Calculated properties

rutile TiO2 with 1 Zn for Ti and 1 interstitial Zn in 8 formula units, lowest arrangement found, stress-free, space group P1, the ideal rutile cell's axes a ≤ b by DFT (PBEsol) (remark: not checked against measurements; functionals give different forms of the rutile cell) => a-axis lattice constant 4.902 Å, unit-cell edge length b 5.014 Å, c 2.888 Å, V per formula unit 35.21 Å³, largest cell-angle deviation Δθ_max from 90° 7.2 deg
CH₃OH* → CH₃* + OH* on rhodium(211) with a preadsorbed acac layer of 1.7 acac per nm², 1.78 nm² cell, acac: acetylacetonate by r2SCAN+rVV10//rev-vdW-DF2 (remark: not checked against measurements; the slab's lower magnetic state isn't used) => reaction energy with each species adsorbed separately -0.79 eV
CoAl (Pm-3m), free-standing 0.41 nm thick (111) film, 5 atomic layers, both faces Al-terminated, 300 K, current along [10-1] by r2SCAN on rescaled PBEsol geometries (remark: not checked against measurements) => ratio of electrical conductivity to that of the bulk for a common constant relaxation time 1.24
the gas-phase ligand exchange Rh(C2H4)2(acac) + GeH4 → RhH(C2H4)2 + GeH3OC(CH3)(CHC(CH3)(O)), acac: acetylacetonate by transition-state theory with Eckart tunneling on ωB97M-V//ωB97X-D3(BJ) (remark: not checked against measurements; a far lower saddle may exist) => common logarithm of the limiting high-pressure reaction probability per collision at 100 °C -22.3, common logarithm of the limiting high-pressure reaction probability per collision at 200 °C -18.5, common logarithm of the limiting high-pressure reaction probability per collision at 300 °C -15.9, common logarithm of the limiting high-pressure reaction probability per collision at 400 °C -14.1
gallium phosphide, N–vacancy defect pair (NP–VP), charge 0, spin 1/2, about C1 symmetry, nucleus: Ga with 1 N at 2.06 Å and 2 P at 2.44 to 2.45 Å, with the most spin by PBEsol on HSE06 geometries (remark: this charge is never the stable one; the isotropic part lacks core polarization) => isotropic hyperfine parameter a(⁶⁹Ga) 2004 MHz, ⁶⁹Ga anisotropic hyperfine parameter b (A∥ = a + 2b) 54.4 MHz
C (Fd-3m), S on C's site at the 90° Shockley partial, Burgers vector 1/6⟨112⟩, line along ⟨110⟩, glide plane (111), core structure: glide set, with the double-period reconstruction, one defect per 10.1 Å of line by HSE06 on r2SCAN geometries (remark: not checked against measurements) => bulk defect level (+1/0) above Ev 3.65 eV, bulk defect level (0/-1) above Ev 5.23 eV
amorphous oxide of Ga and Zn in the atomic ratio 5:1, O atom (neighbours Ga at 1.81 Å (which has 4 O), Ga at 1.89 Å (5 O), Ga at 2.03 Å (5 O); 2.26 Å from the defect) at an O vacancy (charge +2; the missing O was bonded to 3 Ga; nearest metals Ga at 2.2 Å, Ga at 2.5 Å, Ga at 2.6 Å, Ga at 3.1 Å and Zn at 3.1 Å) by HSE06 ΔSCF on r2SCAN geometries (remark: not checked against measurements; a learned potential made the glass; without the cell's charged background, about 0.2 eV higher per unit of positive charge) => O 1s BE shift vs. mean O BE of the defect-free film 0.48 eV
one palladium atom incorporated substitutionally on the titanium sublattice 4.5 Å beneath the C49-TiSi₂(021) surface terminated by silicon, lattice constants in the order a < c < b by rev-vdW-DF2 (remark: the real surface would probably be partly covered by its own adatoms) => Pd height above the topmost atoms of the clean surface -3.86 Å, shift of Pd from its lattice site 0.61 Å, shortest Pd–Si distance 2.44 Å, net Bader charge of Pd -0.71 e, maximum displacement of the host atoms 0.35 Å
pristine Mo(110) slab, band of the antisymmetric Mo-N stretch of N bonded to two C and two Mo (mixed with the skeletal bend at N bonded to two C and two Mo; one mode per cell) at the reacting site before the step NMe2* → NMe* + CH3* (earlier: NMe2 is adsorbed alone), computational cell 1.1 nm² in area by DFT (PBEsol) => average length of the bonds undergoing the stretching vibration 2.185 Å
amorphous HfO2 on monolayer WS2, O atom (bonded to 3 Hf at 1.99 to 2.12 Å; 3.9 Å from the defect's centre; 3.3 Å into the amorphous HfO2 from the interface) at an O vacancy (charge +2; 2.1 Å into the amorphous HfO2 from the interface) in a stack by r2SCAN ΔSCF on HSE06+D3(BJ) geometries (remark: atoms' shifts narrowly missed their lab check; one small model of the interface; includes a wider rearrangement of the stack) => XPS binding-energy shift of O 1s from the same atom's defect-free value 1.02 eV
Hf substituting for In near the a-HfO₂/a-In₂O₃ interface, 1.6 Å into the amorphous In2O3 from interface 1, at a site bonded to 6 O, Fermi level at the VBM of amorphous In2O3, against hcp Hf and tetragonal In by hybrid DFT (HSE06) (remark: one site in one model; a hybrid's energy for a metal is a doubtful reference; not checked against measurements) => ΔEf, charge state +1 -8.39 eV
Mn diffusion along the Σ3 (112)[1-10] symmetric tilt grain boundary in fcc Cu by DFT (r2SCAN) (remark: this method missed its lab check) => E_seg relative to the most stable bulk Cu site (negative = bound) -0.15 eV
hydroxyl-covered monoclinic ZrO₂(-111) with a bridging OH density of 4.5 × 10¹⁴ cm⁻², C atom (bonded to 2 H and 2 C; one of 2 alike) of intact adsorbed tricarbonyl(1,3-cyclohexadiene)ruthenium, at a coverage of 0.75/nm² by r2SCAN on r2SCAN+rVV10 geometries => Bader charge on C in the ground state 0.06 e, net Bader charge of the core-ionized carbon atom, core-hole charge included -1.06 e, extra electrons in the adsorbate's Bader volumes with the core hole relative to the ground state (overestimate of charge transfer) 0.07
OH-terminated α-cristobalite SiO₂(101) with 4.9 single Si-OH groups per nm², band of the bend of OH bonded to Hf (mixed with the torsion of OH bonded to Si; one mode per cell) at the reacting site after the step Hf-O-H* + TiCl4 → Hf-O-TiCl3* + HCl (earlier: HfCl4 binds at O-H and loses Cl as HCl, then H2O replaces the grafted group's Cl with OH, releasing HCl (three times)), computational cell 1.6 nm² in area by DFT (PBEsol) (remark: not checked against measurements; the product may have lower forms; rough, from few k-points) => in-plane infrared intensity Ix + Iy per cell 120 km/mol
Al on the Si site at the tetragonal MoSi₂(110)‖β-Si₃N₄(0001) coincidence interface, one impurity atom per 0.53 nm², near-coincidence match of 3:1 surface cells, in-plane rotation 29.9°, misfit accommodated by straining Si₃N₄ 3.1% and 2.8% by RPBE (remark: not checked against measurements; an idealized interface, with no sites tried inside the Si3N4) => E_seg at the most stable segregation site, relative to a substitutional site in bulk MoSi₂ (negative if bound) -0.11 eV
clean m-HfO₂(001), surface Hf atom (bonded to 5 O, and to O of the adsorbate; 0.8 Å below the adsorbate-free surface's top heavy atom) beside adsorbed atomic O, at a coverage of 0.95/nm² by r2SCAN+rVV10 (remark: the surface is metastable, as it has a lower form) => distance from Hf to its nearest bonded O neighbour 2.02 Å, maximum bond distance r_max(Hf–O) 2.19 Å, distance from surface Hf to the bonded O atom of the adsorbate 2.31 Å
reaction Ta((CH3)3CN)(HN(CH3)2)(N(CH3)2)2(NH)* → Ta((CH3)3CN)(N(CH3)2)2(NH)* + HN(CH3)2* on N-terminated ε-TaN(10-11) by harmonic transition-state theory on optB88-vdW//rev-vdW-DF2 (remark: the same calculation in rev-vdW-DF2 missed its lab check on barriers; only an estimate, as no saddle converged) => log10 kf(200 °C) in s⁻¹ 6.9, log10 kf(300 °C) in s⁻¹ 8.0, log10 kf(400 °C) in s⁻¹ 8.8, log10 of the reverse rate coefficient in s⁻¹ per surface site at 300 °C, for unit coverages of the reacting species -9.0
gaseous BH2(NCO), name: (isocyanato)borane by binary-encounter-Bethe (BEB) theory on G0W0 levels//ωB97X-D3(BJ) (remark: not checked against measurements) => total cross section for ionization by electron impact at 12 eV 0.0572 Å², total cross section for ionization by electron impact at 15 eV 0.517 Å², total cross section for ionization by electron impact at 20 eV 1.87 Å², total cross section for ionization by electron impact at 30 eV 4.19 Å², total cross section for ionization by electron impact at 50 eV 6.34 Å², total cross section for ionization by electron impact at 70 eV 6.96 Å²
aluminum (Fm-3m), substitutional-interstitial Ti-H pair (Ti on the Al site), separated by 3.42 Å, 2 host atoms adjacent to both, 4 Al around H, 108-site supercell by PBEsol on rescaled r2SCAN geometries (remark: not checked against measurements; may not be converged with the k-mesh) => pair binding energy (positive when binding is favorable) 0.034 eV
aqueous cleavage of the Si-O bond of Si(OH)-O at a corner of the cube Si8O12, whose other corners bear H (a cluster model of SiO2) by water (helped by H3PO4), with 3 extra explicit solvent waters and 1 molar etchant, a second alternative (associative) to the lowest-lying pathway found by PBE0-D3(BJ)/SMD//B3LYP-D4 (remark: this method missed its lab check) => Gibbs free energy barrier at 25 °C (largest rise from the reactants or any preceding minimum) 103.0 kJ mol⁻¹
the reaction ZrI4(g) + 2 SiHCl3(g) + 4 H2(g) → ZrSi2(s) + 6 HCl(g) + 4 HI(g) by optB88-vdW//rev-vdW-DF2 (remark: this method missed its lab check, putting depositions too far uphill) => electronic energy change of the reaction, ΔE 8.20 eV, reaction free energy at 200 °C with each gas at 1 bar 6.09 eV, reaction free energy at 300 °C with each gas at 1 bar 5.68 eV, reaction free energy at 400 °C with each gas at 1 bar 5.27 eV
substitutional Ti at the Al site of the Σ5 (210)[001] symmetric tilt grain boundary in CsCl-type RuAl, Al substitutional site, 2.1 Å off the boundary plane, 1 solute/1.19 nm² by DFT (r2SCAN) (remark: not checked against measurements) => E_seg relative to a substitutional site in bulk RuAl (negative if bound) 0.13 eV
C_O with an additional H near the a-SiO₂/a-InGaZnO₄ interface, model 2, within non-crystalline InGaZnO₄, 6.6 Å from interface no. 1 by HISS (remark: one site in one model; not checked against measurements) => H binding energy at fixed charge state q = -1 (free-atom reference, positive = bound) 3.79 eV, binding energy with respect to atomic H (positive = exothermic binding) at EF = EC of amorphous InGaZnO₄ 2.96 eV
diffusion of the pair of substitutional S and a vacancy on Ni sites along the Σ5 (310)[001] symmetric tilt grain boundary in fluorite NiSi2 by DFT (PBEsol) (remark: not checked against measurements; a path might leave an antisite behind; a lower path may exist) => diffusion barrier along [001] 2.63 eV, diffusion barrier along [1-30] 2.69 eV